First-principles data

optB88-vdW//r²SCAN+rVV10 gives the reaction Ru(chd)(CO)3 → C9H7O3Ru* + H* (by C-H scission; Ru(chd)(CO)3 = tricarbonyl(1,3-cyclohexadiene)ruthenium) at a full inhibitor layer of 3-hexyne (bound by hexyne → C6H9* + ½ H2; 3.2 per nm²) on bare Ru(0001) (1.57 nm² cell) (remark: not checked against measurements; a product has no bond to the surface, and might desorb; the inhibitors move aside, over an unknown barrier) a reaction energy (from the separated reactants to the adsorbed products) of 0.60 eV. r²SCAN+rVV10 gives the etch step *Zr + *OH + HBr(g) → *Zr-Br + H2O(g) (HBr turning OH into H2O) on hydroxylated monoclinic ZrO2(-111), with 2.3 terminal OH, 2.3 bridging OH and 2.3 H2O per nm² (1.33 nm² cell) (remark: not checked against measurements) a reaction energy (from the separated reactants to the separated products) of -0.53 eV, a reaction energy (from the separated reactants to the adsorbed products, before desorption) of -1.72 eV and a desorption energy of the gaseous product of 1.19 eV. r²SCAN+rVV10//rev-vdW-DF2 gives *CH3CH2CH2 → *CH3CHCH2 + *H over Cu(111) (remark: not checked against measurements) a reaction energy (each species adsorbed separately) of -0.05 eV. RPBE//rev-vdW-DF2 predicts that the reaction Al(CH3CH(CH2)CH3)(EtCp)* → Al(CH3CH(CH2)CH3)* + (EtCp)* on Al-terminated RuAl(100) (remark: this method puts whole depositions too far uphill) has a reaction energy (each species adsorbed separately) of 0.03 eV. optB88-vdW//r²SCAN+rVV10 predicts that the reaction [C5H4N]* + Hf(NMe2)4 → NMe2* + [C5H4N]Hf(NMe2)3* (Hf(NMe2)4 = tetrakis(dimethylamido)hafnium) at a full inhibitor layer of pyridine (bound by pyridine → C5H4N* + ½ H2; 4.6 per nm²), less one molecule per cell, on Mo(110) (clean surface) (lateral cell area: 1.54 nm²) (remark: not checked against measurements) has a reaction energy (from the separated reactants to the adsorbed products) of -0.20 eV. r²SCAN+rVV10//rev-vdW-DF2 predicts that the reaction cyclo[CCCHCHCH]* → CCHCHCHC* on Si-terminated C49-TiSi2(021) (axes a < c < b) (remark: not checked against measurements) has a reaction energy (each species adsorbed separately) of 0.32 eV. RPBE//rev-vdW-DF2 predicts that CH3CH(CH2)CH3 transfer from adsorbed CpAl(CH3CH(CH2)CH3)2 to the Al/Ir-terminated IrAl(110) surface to leave adsorbed CpAl(CH3CH(CH2)CH3) (remark: this method puts whole depositions too far uphill) has a reaction energy (each species adsorbed separately) of -0.71 eV. optB88-vdW//r²SCAN+rVV10 gives the reaction O-[C6H11]* + Ru(EtCp)2 → O-Ru(EtCp)* + [C6H11]EtCp (Ru(EtCp)2 = bis(ethylcyclopentadienyl)ruthenium) at a full inhibitor layer of 3-hexyne (bound by hexyne + H* → C6H11*; 2.7 per nm²) on amorphous TiO2 with 4.1 OH per nm² (1.46 nm² cell) (remark: not checked against measurements; one patch of a glass that a learned potential made) a reaction energy (from the separated reactants to the adsorbed products) of 0.45 eV. RPBE//rev-vdW-DF2 gives the reaction RhCl3* → RhCl2* + Cl* on Si-terminated MnP-type RhSi(011) (axes b < a < c) (remark: this method puts whole depositions too far uphill) a reaction energy (each species adsorbed separately) of -0.81 eV. optB88-vdW//r²SCAN+rVV10 predicts that the reaction [C2H3O2]* + Mo(PhEt)2 → [C2H3O2]Mo(PhEt)* + PhEt (Mo(PhEt)2 = bis(ethylbenzene)molybdenum) at a full inhibitor layer of acetic acid (bound by AcOH + NH2* → C2H3O2* + NH3; 4.3 per nm²) on a-Si3N4 with 4.3 NH2/nm² and 4.3 NH/nm² (lateral cell area: 1.16 nm²) (remark: not checked against measurements; its edge-sharing tetrahedra may be unusually reactive; one patch of a glass that a learned potential made; the slab has a lower form) has a reaction energy (from the separated reactants to the adsorbed products) of 0.38 eV and a reaction energy (from the separated reactants to the separated products) of 0.16 eV. r²SCAN+rVV10//rev-vdW-DF2 predicts that loss of one H atom from adsorbed SiH3OCH3 to the surface, forming SiH2OCH3* and H*, on Si-terminated NbSi2(10-12) (remark: not checked against measurements; the surface itself rearranges) has a reaction energy (each species adsorbed separately) of -0.62 eV. optB88-vdW//r²SCAN+rVV10 gives the reaction Ru(acac)2(CO)2 → Ru(acac)(CO)2* + acac* (Ru(acac)2(CO)2 = bis(acetylacetonato)dicarbonylruthenium) on native oxide of tungsten, modeled as amorphous WO3 with 4.1 OH per nm² (lateral cell area: 1.46 nm²) (remark: not checked against measurements; one patch of a glass that a learned potential made) a reaction energy (from the separated reactants to the adsorbed products) of -0.35 eV. PBE0-D3(BJ) on r²SCAN+rVV10 geometries gives the reaction Si-N + H2O → Si-OH + H-N of one molecule with one Si-N bond in non-crystalline Si2N2O (lowest value found among bonds of this type) (remark: the same calculation in r2SCAN+rVV10 missed its lab check on reaction energies; a learned potential made the glass) a reaction energy (from the free gas and the empty glass, negative if favourable) of -1.98 eV. rev-vdW-DF2 gives the reaction CH3CH2CH2C* → CH3CH2CHC* + H* on W(110) (remark: not checked against measurements) a reaction energy (each species adsorbed separately) of -0.17 eV. RPBE//rev-vdW-DF2 predicts that the reaction SiH2OC(CH3)(CHC(CH3)(O))* → SiHOC(CH3)(CHC(CH3)(O))* + H* on Ni/Si-terminated NiSi(010) (axes b < a < c) (remark: not checked against measurements) has a reaction energy (each species adsorbed separately) of -0.14 eV. HSE06-D3(BJ)//r²SCAN+rVV10 with a ωB97M-V cluster correction predicts that the reaction H* + Cl* → HCl(g) (recombinative desorption) at the two atoms of one dimer (Si-H and Ge-Cl) on hydrogen-passivated (2×1) reconstruction of the silicon (001) surface, outside the reaction site (2.36 nm² slab cell) (remark: not checked against measurements) has a reaction energy (to the separated products) of 2.55 eV, a reaction energy (to the adsorbed products, before desorption) of 2.50 eV and a desorption energy of the gaseous product of 0.05 eV. RPBE//rev-vdW-DF2 gives the reaction Ta((CH3)3CNH)(NH2)* → Ta((CH3)3CN)(NH2)* + H* on N-terminated ε-TaN(10-11) (remark: this method puts whole depositions too far uphill) a reaction energy (each species adsorbed separately) of -1.05 eV. rev-vdW-DF2 predicts that the reaction CH3CCH* → CH3CC* + H* on Al/Sc-terminated Al3Sc(111) (remark: not checked against measurements) has a reaction energy (each species adsorbed separately) of 0.34 eV. HSE06-D3(BJ)//r²SCAN+rVV10 gives the reaction [C2H5O]* + Ru(EtCp)2 → EtCp* + [C2H5O]Ru(EtCp) (Ru(EtCp)2 = bis(ethylcyclopentadienyl)ruthenium) at a full inhibitor layer of ethanol (bound by EtOH + OH* → C2H5O* + H2O; 4.7 per nm²) on amorphous Ta2O5 with 4.7 OH per nm² (1.27 nm² cell) (remark: not checked against measurements; one patch of a glass that a learned potential made; the separated products may be too high; the slab has a lower form) a reaction energy (from the separated reactants to the separated products) of 2.68 eV. RPBE//r²SCAN+rVV10 predicts that the reaction H* + Cl* → HCl(g) (recombinative desorption) at the two atoms of one dimer (Ge-H and Sn-Cl) on otherwise bare Ge(001)-(2×1) (2.56 nm² slab cell) (remark: not checked against measurements; the reference surface relaxed to a lower form) has a reaction energy (to the separated products) of 1.14 eV, a reaction energy (to the adsorbed products, before desorption) of 1.24 eV and a desorption energy of the gaseous product of -0.10 eV. optB88-vdW//rev-vdW-DF2 gives *CH3CH(CH3)OH → *CH3CH(CH2)OH + *H over Co(0001) (remark: not checked against measurements) a reaction energy (each species adsorbed separately) of 0.23 eV. r²SCAN+rVV10//rev-vdW-DF2 gives the surface reaction HCHO* → HCO* + H* on the Ni-terminated δ-Ni2Si(100) surface (axes b < a < c) (remark: not checked against measurements) a reaction energy (each species adsorbed separately) of -0.14 eV. RPBE//r²SCAN+rVV10 gives the reaction SiH3* → SiH2* + H* (decomposition of an adsorbed fragment; the group's H moves to a surface C atom that is bonded to its site) at two bonded surface atoms (Si-SiH3 and bare C) on otherwise H-saturated 4H-SiC(11-20) (1.07 nm² slab cell) (remark: not checked against measurements) a reaction energy of -0.51 eV. optB88-vdW//rev-vdW-DF2 predicts that the reaction TiCpCl* → Ti(Cp)* + Cl* on Si-terminated TiSi(210) (axes b < c < a) (remark: this method puts whole depositions too far uphill) has a reaction energy (each species adsorbed separately) of 0.95 eV. r²SCAN+rVV10//rev-vdW-DF2 gives the reaction CH3NC(CH3)NC* + O* → CH2NC(CH3)NC* + OH* on Ni(111) (remark: not checked against measurements) a reaction energy (each species adsorbed separately) of 0.20 eV. RPBE//rev-vdW-DF2 gives *CH2CH → *CH2C + *H over Rh(111) (remark: not checked against measurements) a reaction energy (each species adsorbed separately) of -0.45 eV. RPBE//rev-vdW-DF2 gives dissociation of adsorbed SiClF3 into SiF3* and Cl* on Si-terminated t-MoSi2(112) (tetragonal) (remark: not checked against measurements) a reaction energy (each species adsorbed separately) of -1.16 eV. optB88-vdW//rev-vdW-DF2 gives the reaction CH3CCHC(CH3)O* → CH3CCHCCH3* + O* on Al/Rh-terminated RhAl(110) (remark: not checked against measurements) a reaction energy (each species adsorbed separately) of -0.43 eV. optB88-vdW//r²SCAN+rVV10 gives the reaction O-H* + MoCl5 → O-MoCl4* + HCl at a full inhibitor layer of phenylphosphonic acid (bound by PhPO3H2 + OH* → PC6H6O3* + H2O; 3.4 per nm²), less one molecule per cell, on a-SiO2 slab with 4.1 surface OH per nm² (lateral cell area: 1.45 nm²) (remark: not checked against measurements; one patch of a glass that a learned potential made; the slab has a lower form) a reaction energy (from the separated reactants to the separated products) of 0.02 eV. r²SCAN on r²SCAN+rVV10 geometries predicts that the reaction Si-Si + H2O → Si-OH + H-Si of one molecule with one Si-Si bond in hydrogenated amorphous silicon, with 10% H (modelled as H12Si108) (lowest found in a search over such bonds) (remark: the same calculation in r2SCAN+rVV10 missed its lab check on reaction energies; a learned potential made the glass; some cells of the glass have a lower form; includes a settling of the glass itself) has a reaction energy (from the free gas and the empty glass, negative if favourable) of -1.84 eV. optB88-vdW//rev-vdW-DF2 predicts that the reaction Ir(CH2CHCHCH2)(Cp)* + O* → Ir(CH2CHCHCH2)* + cyclo[CH(O)CHCHCHCH]* on Ir(111) (remark: this method puts whole depositions too far uphill) has a reaction energy (each species adsorbed separately) of -2.45 eV. RPBE//rev-vdW-DF2 predicts that loss of one H atom from adsorbed Ti(C2H5)(CH3)Cl2 to the surface, forming Ti(C2H4)(CH3)Cl2* and H*, on Al-terminated Al3Ti(110) (remark: this method puts whole depositions too far uphill) has a reaction energy (each species adsorbed separately) of 0.50 eV.